Calculated properties

Crystal  System  Theory  Remark  Integrated IR absorption intensity per cell, polarised along the surface normal [km/mol]
H/Si(100)-(2×1) at 1 ML coverage (one H on each dimerized Si)  band of the C-C stretch of CH3 bonded to C (mixed with the wag of CH2 bonded to C and Si; one mode per cell) at the reacting site after the step Si-H* + Si(nPr)(OMe)3 → Si-Si(nPr)(OMe)2* + MeOH, cell area 1.2 nm²  r2SCAN+rVV10  not checked against measurements; this method's intensities are noisy on Si and Ge, and weak ones by twofold or more; the product may have lower forms  0.1
α-cristobalite SiO₂(101) surface with 4.9 single silanol groups per nm²  band of the bend of CH bonded to two C and Ru (mixed with the C-C stretch of CH bonded to two C and Ru; the 4th highest in wavenumber of 5 such; 2 modes per cell) at the reacting site after the step O-H* + RuCp2 → O-Ru(C5H5)* + CpH, cell area 1.6 nm²  rev-vdW-DF2  not checked against measurements; the product may have lower forms  22